Computed values

Within HISS + transition-state theory with r²SCAN prefactors, V_O defect in amorphous In-Zn oxide, In/Zn = 1/3 (realization no. 7 of the 153-atom cell) (remark: a learned potential made the glass; not checked against measurements; corrected for the glass's own relaxation) is found to have a log10 D (cm²/s) at 100 °C, q = +2 of -20.9, a log10 D (cm²/s) at 200 °C, q = +2 of -16.7, a log10 D (cm²/s) at 300 °C, q = +2 of -14.0 and a log10 D (cm²/s) at 400 °C, q = +2 of -12.1.

Within LDA on r²SCAN+rVV10 geometries, a T-phase (P42/nmc) ZrO2 (112) film with 8 layers of metal ions and vacuum on both sides (O exchanged for NH on both surfaces at 1 per 37 Å² each, indexed to lattice parameters 3.6, 3.6 and 5.2 Å) (remark: not checked against measurements; it may have no barrier to the lower form; sensitive to the arrangement of H; only metastable) is found to have a magnitude of the vacuum-level offset between the two faces of 0.01 eV.

Within r²SCAN+rVV10, Mo(NtBu)2(NMe2)2 adsorbed on α-cristobalite SiO2(101) with 2.4 OSiMe3 and 2.4 OH per nm² (0.61 intact molecules per nm²) (remark: one of several forms of this termination) is found to have a surface distortion energy of 0.17 eV, an E_def(adsorbate) of 0.07 eV, an interaction energy between the deformed adsorbate and the deformed surface of -1.06 eV and a non-local dispersion part of the adsorption energy of -0.79 eV.

Within PBEsol + Boltzmann transport with a constant relaxation time, Ta2OsB2 (P4/mnc, no. 128) (r²SCAN geometry) (remark: the same calculation in r2SCAN missed its lab check on Hall coefficients for a constant mean free path; the mean Hall coefficient's sign depends on the scattering that is assumed) is found to have an ordinary R_H at 295 K (H ∥ a, low-field limit, negative if electron-like) of 2.53 ×10⁻¹⁰ m³/C, a low-field ordinary Hall coefficient R_H at 295 K for B ∥ c of -7.31 ×10⁻¹⁰ m³/C and an ordinary Hall effect (OHE) coefficient averaged over orientations at 295 K (weak field, negative for electrons) of -0.752 ×10⁻¹⁰ m³/C.